First-principles data

Within r²SCAN+U+rVV10, the (010) facet of titanium tetrafluoride (TiF₄) (P1) is found to have a surface energy per unit area of 0.26 J/m².

Within DFT-r2SCAN, the Th₂Ni₂Bi (221) surface (P4/mbm) (no spin) is found to have a surface energy per unit area of 1.13 J/m².

Within DFT-r2SCAN, the (10-17) surface of Sr2CuO2Cl (R-3m) is found to have a surface energy per unit area of 0.61 J/m².

Within DFT-r2SCAN, the Si₃₃C₃₁ (100) surface (P4̄3m) (remark: may be polar) is found to have a surface energy per unit area of 3.49 J/m².